{"formula": "cubic Nb3Mo5", "sg": "#229", "xc": "PBEsol+DMFT", "maximum long-time d-shell magnetic moment in the paramagnetic phase [μ_B]": 0.061, "largest equal-time local magnetic moment of any d shell [μ_B]": 1.764, "quasiparticle mass renormalization": 1.095}